BEEF-vdW gives HfReSe2Te2 (P-6m2) a lowest optical phonon at the zone centre (negative if imaginary) of 12.00 cm⁻¹.
MS-PBEl gives PbSi3CGe3 (R3m) (remark: doubtful: it includes the strain energy of another functional's geometry) an energy of formation of 0.32 eV/atom.